Computed values

According to r²SCAN+rVV10, a-Zr₀.₄₈Ti₀.₂₁Ga₀.₁₆Al₀.₁₅Ox (remark: a learned potential made the glass) has a harmonic heat capacity (500 K) of 0.634 J/(g K) and a harmonic heat capacity (600 K) of 0.657 J/(g K).
According to HSE06 hybrid DFT, a Si_O center in amorphous tantalum-oxygen (28.6 at.% Ta and 71.4 at.% O) (avg. over sites) (remark: this method failed its lab check; a learned potential made the glass) has a transition level above valence band (+2/+1) of 4.10 eV, a transition level below conduction band (+2/+1) of 0.78 eV, a transition level above valence band (+1/0) of 3.82 eV, a transition level below conduction band (+1/0) of 1.06 eV, a transition level above valence band (0/-1) of 4.45 eV and a transition level below conduction band (0/-1) of 0.43 eV.
At the r2SCAN meta-GGA level, amorphous Mo38Si31W18Ni13 (remark: a learned potential made the glass; this method failed its lab check) shows a total thermal conductivity (600 K) of 8.93 W/(m K).
At the r²SCAN+rVV10 level, amorphous Sc37Hf35Zr28 oxynitride with 12% N (remark: a learned potential made the glass) shows a density of 6.53 g/cm³.